Calculated properties

Q: What does HSE06 on r²SCAN geometries give for an O atom (of a hydroxyl; neighbours Ga at 1.96 Å (which has 4 O), Zn at 2.04 Å (5 O), In at 2.52 Å (6 O); H at 0.984 Å; 0.98 Å from the defect) at interstitial H (charge +1; as a hydroxyl; nearest metals Ga at 2.4 Å, Zn at 2.5 Å, In at 2.9 Å, Zn at 2.9 Å and Zn at 3.0 Å) in amorphous InGaZnO4 of low density (5.24 g/cm³) (remark: such values missed their lab check; a learned potential made the glass; includes a lasting rearrangement of the glass)?
A: The ¹⁷O quadrupolar coupling constant C_Q is -5.20 MHz and the EFG asymmetry parameter η is 0.74.